First-principles data

## Ni2Co2WFe3 (Cmm2, No. 35)
DFT (PBEsol) results
mean interatomic distance between iron and its 12 nearest neighbouring atoms: 2.498 Å

## Ni7Pt5Fe2Mn2 (P2, No. 3)
DFT (PBEsol) results
mean interatomic distance between iron and its 12 nearest neighbouring atoms: 2.596 Å
mean interatomic distance between manganese and its 12 nearest neighbouring atoms: 2.596 Å